| Compound | Space group | Case | Functional | Remark | Result | experiment |
|---|---|---|---|---|---|---|
| NpS | Fm-3m | - | OFR2 | - | volume 20.7 Å³ per atom | - |
| V3IrGaTe8 (vanadium iridium gallium telluride) | R3m | - | SevenNet-0 (machine-learned potential) | - | volume 24.7 Å³ per atom | - |
| Ti-Ta-Nb-Co compound TiTaNbCo | F-43m | on the lattice of TiTaMoCo | rSCAN | - | density of states within about 0.2 eV of the Fermi level 0.864 states/eV per atom; mean Fermi velocity 2.939 10⁵ m/s; spin polarisation near the Fermi level -27.58 %; largest spin moment on one atom 0.467 μB | - |
| BeO | P42/mnm | +1% biaxial strain in the (001) plane, other dimensions held | GGA-PBEsol | - | calculated smallest direct gap 6.915 eV | unstrained BeO (P63mc): band gap = 10.6 eV |
| Rh2O3(II)-type Fe2O3 | Pbcn | +1% uniaxial strain along [100] | r2SCAN-L | - | density of states within about 0.4 eV of the Fermi level 0.785 states/eV per atom; spin polarisation near the Fermi level -11.61 %; largest spin moment on one atom 3.984 μB | unstrained Fe2O3 (α, R-3c): ordered moment = 4.9 μB (for Fe, 4.2 K) |
| grattarolaite (Fe3PO7) | - | - | vdW-DF2 | not the ground state | net magnetic moment 1.33 μB per atom | - |
| Sb2GaP2As | I4mm | - | WC | - | density of states within about 0.2 eV of the Fermi level 0.264 states/eV per atom | - |
| SnCdSeTe | - | ultrathin sheet, -1% biaxial strain in its plane | GGA-PBEsol | doubtful: the gap is so narrow that the bands may be crossed or inverted | calculated band gap 0.07 eV | - |
| BaAu4Sb2 (barium gold antimonide) | R-3m | - | GGA-PBEsol | - | formation energy -0.36 eV per atom | - |
| OsTlBr6 | R-3m | - | r²SCAN | - | hole mass (harmonic mean over directions) 1.399 m_e; largest spin moment on one atom 1.988 μB | - |
| Pb2ScBiO6 | Fm-3m | - | TM | - | calculated band gap 2.16 eV | - |
| Mg-Pt compound MgPt2 | Pnma | - | HSE | - | bulk modulus 173 GPa | - |